r²SCAN+rVV10 predicts that CsAlTi2O6 (I4_1/a) has a total magnetic moment per atom of 0.00 μ_B/atom. DFT (r2SCAN) gives Na2MnTe2 (Ibam) a total magnetic moment per atom of 0.00 μ_B/atom. r²SCAN+rVV10 gives CsMnScSe3 (Cmcm) a total magnetic moment per atom of 0.00 μ_B/atom. DFT (r2SCAN) predicts that MnTi3N4 (I4/mmm) (remark: the magnetic order is undecided) has a total magnetic moment per atom of 0.43 μ_B/atom. As measured, Fe0.75Rh0.25 (alloy) has a saturation moment per atom of 2.39 μB (0 K). DFT (PBE) gives Fe3Rh (Fm-3m) a total magnetic moment per atom of 2.31 μ_B/atom. DFT (r2SCAN) predicts that Th2Ni17 (R-3m) has a total magnetic moment per atom of 0.38 μ_B/atom. DFT (r2SCAN) predicts that YP2 (Pnma) has a total magnetic moment per atom of 0.00 μ_B/atom. DFT (r2SCAN) predicts that BaVS3 (P4/mmm) has a total magnetic moment per atom of 0.00 μ_B/atom. HSEsol gives K2AgI3 (Pnma) a total magnetic moment per atom of 0.00 μ_B/atom. r²SCAN+rVV10 gives CdSe (cadmium selenide) (P6_3/mmc) a total magnetic moment per atom of 0.00 μ_B/atom. DFT (r2SCAN) gives VMnB2 (C2/c) a total magnetic moment per atom of 0.49 μ_B/atom. DFT (r2SCAN) gives CaAlSiH (P3m1) a total magnetic moment per atom of 0.00 μ_B/atom. DFT (r2SCAN) gives GdMg7 (Fm-3m) a total magnetic moment per atom of 1.18 μ_B/atom. r²SCAN+U predicts that Li5V3O8 (P2/m) has a total magnetic moment per atom of 0.00 μ_B/atom. r²SCAN+rVV10 predicts that Cs3SbS4 (cesium tetrathioantimonate) (I-43m) has a total magnetic moment per atom of 0.00 μ_B/atom. DFT (PBE) gives boric oxide-I a total magnetic moment per atom of 0.00 μ_B/atom. DFT (r2SCAN) gives K5Mo3Re8O31 (Amm2) (remark: the magnetic order is undecided) a total magnetic moment per atom of 0.03 μ_B/atom. r²SCAN+rVV10 gives CsMnFeTe3 (C222_1) a total magnetic moment per atom of 0.00 μ_B/atom. DFT (r2SCAN) gives SrSn3 (R-3m) a total magnetic moment per atom of 0.00 μ_B/atom. DFT (LDA) gives YbVO4 (ytterbium orthovanadate) (F-43m) a total magnetic moment per atom of 0.17 μ_B/atom. DFT (r2SCAN) predicts that ScTi4Al8 (C2/m) has a total magnetic moment per atom of 0.00 μ_B/atom. hybrid DFT (HSE06) gives Pb2ZnF6 (Cmce) a total magnetic moment per atom of 0.00 μ_B/atom. r²SCAN+U+rVV10 predicts that CoReCl6 (P312) has a total magnetic moment per atom of 0.00 μ_B/atom. r²SCAN+rVV10 predicts that AgBa2GaO4 (P4/mmm) has a total magnetic moment per atom of 0.00 μ_B/atom. DFT (PBE) gives CrVOF5 (P21) a total magnetic moment per atom of 0.00 μ_B/atom. r²SCAN+U predicts that K4Co3FeO8 (P1) has a total magnetic moment per atom of 0.06 μ_B/atom. DFT (r2SCAN) gives Y4Fe3PdO12 (P2_1/c) a total magnetic moment per atom of 0.00 μ_B/atom. r²SCAN+U predicts that CeCu3Co4O12 (Im-3) has a total magnetic moment per atom of 0.03 μ_B/atom. DFT (r2SCAN) gives YNiB4 (Cmmm) a total magnetic moment per atom of 0.00 μ_B/atom. DFT (r2SCAN) gives Cu5Sn2S7 (C2) a total magnetic moment per atom of 0.00 μ_B/atom. r²SCAN+U predicts that CsCo2F7 (I4/mcm) has a total magnetic moment per atom of 0.00 μ_B/atom. DFT (PBEsol) gives CaNi3 (R-3m) a total magnetic moment per atom of 0.19 μ_B/atom.